We ran r²SCAN+U on Ag6CoF12 in P-1 (remark: may be too low, without LO-TO splitting) and found that its maximum phonon frequency is 497 cm⁻¹.